Calculated properties

BEEF-vdW predicts that Sc2TiPtN (space group P4/mmm) has a calculated bandgap energy of 0.00 eV.

GGA-PBEsol predicts that LiCaAs (space group P-6m2) has a bulk modulus B0 of 45 GPa.

HSE predicts that ZnSnPAs (space group R3m) has a calculated minimum direct band gap of 0.552 eV and an orientationally averaged effective hole mass (harmonic average) of 0.160 m₀.

GGA-PBEsol predicts that V2CSn MAX phase has a ΔHf of -0.44 eV atom⁻¹.